PBE run on NbMoS3Se (space group P3m1), +1% uniaxial strain along [1-100] finished: N(E) within ~0.2 eV of EF = 0.449 states/eV per atom
PET-MAD-S 1.6 (machine-learned potential) run on Zr3WMo2N6 (space group P3m1, #156) finished: elastic constant C44 = 186.9 GPa, Poisson's ratio (Voigt–Reuss–Hill average) = 0.273, isotropic aggregate VP = 7.149 km s⁻¹, polycrystalline shear wave velocity = 3.998 km s⁻¹, Debye temperature (elastic) = 591.7 K
PBE run on titanium orthosilicate (space group P-3m1, #164) finished: ρ_calc = 1.882 g/cm3, average distance from each atom to its closest neighbor = 1.697 Å, cell length a = 5.466 Å, cell length c = 9.543 Å, ⟨d⟩ from the Ti site to its 4 NNs = 1.792 Å
revPBE run on ordered Mn3Sn0.5Ge0.5C (space group P4/mmm, #123) finished: calculated Eg = 0.00 eV